compound & case & functional & remark & length of the shortest rhodium–rhodium bond [Å] & upper end of the Rh–Rh bond-length range [Å] & Rh–Cl(ads) bond length [Å] \\
\hline
adsorbate-free Rh (111) facet & surface Rh atom (bonded to 9 Rh, and to Cl of the adsorbate; level with the adsorbate-free surface's top heavy atom; one of 4 alike) beside reacted SiMe2Cl2 (split into C2H6ClSi (on Rh) and Cl (on Rh)), at a coverage of 1.01/nm² & r2SCAN+rVV10 & other products may be lower & 2.62 & 2.77 & 2.43 \\